Computed values

CdCaF₂Cl₂ in P2/m; HSE06+D3(BJ) (remark: doubtful: this method may have relaxed the cell to another structure than the given one); bulk modulus B0 23 GPa
PbSnGe₂ in P4̄m2; PET-OMAD-S (machine-learned potential); bulk modulus B0 44 GPa
Zn₂CdMg₃O₆ in P3m1; DFT (PBEsol); bulk modulus B0 122 GPa
MoV₅N₆ in P6̄2m; PET-OMat-S (machine-learned potential); bulk modulus B0 353 GPa